DFT results

[DFT (PBEsol)] InGeScTe3 (C2): atomic volume = 27.8 Å^3/atom
[DFT (r2SCAN)] B2NP (P-4m2), +3% biaxial (110) strain at constant perpendicular cell length: E_strained − E_unstrained = 27.26 meV atom⁻¹, average in-plane normal stress (+ tensile, − compressive) = 16.30 GPa
[Stillinger-Weber (force field)] Zn2Hg2Se3Te (P3m1) (remark: without LO-TO splitting): highest phonon wavenumber at q = 0 (without LO–TO splitting) = 311 1/cm
[HISS] NiAg3 (I4/mmm): calculated E_gap = 0.00 eV
[DFT (PBEsol)] antifluorite disodium sulfide: mean κ_lat (T = 300 K) = 6.156 W/m-K, average κL at 300 K (isotopically pure) = 6.174 W/m-K
[HSE06+D3(BJ)] ZrOHI (R-3m): atomic volume = 15.0 Å^3/atom
[mBEEF] MnRuAuAl (F-43m): net magnetization = 1.20 μ_B/atom
[WC] KBaAs (P63/mmc): formation energy per atom = -0.79 eV atom⁻¹
[DFT (PBEsol)] Mg3HgS3Te (Pmm2): CBM effective mass = 0.17 mₑ
[DFT (PBEsol)] Ba2SrMn2O8 (R-3m), biaxial ε∥ = -0.75%, (0001) plane (remark: without LO-TO splitting): highest phonon wavenumber at q = 0 (without LO–TO splitting) = 859 1/cm
[DFT (PBEsol)] Cu2GeS3 (Imm2): mean density of states in a window of roughly ±0.4 eV centred on EF = 0.142 states/eV per atom
[DD-r²SCANH] MnAlF5 (Immm), biaxial ε∥ = +1.6%, (100) plane: net magnetization = 0.71 μ_B/atom